Compound & Space group & Method & Formation energy from the elements [eV per atom] \\
\hline
cesium iron fluoride Cs$_2$FeF$_5$ & P4/mmm, no. 123 & r²SCAN & -2.90 \\
Ti-Mn-Pd compound Ti$_4$MnPd$_3$ & P4/mmm, no. 123 & r2SCAN+rVV10 & -0.47 \\
calcium bismuth sulfide CaBi$_2$S$_4$ & R-3m, no. 166 & HSE06+D3(BJ) & -1.04 \\
Mn-Co compound Mn$_5$Co & Amm2, no. 38 & PBEsol & -0.05 \\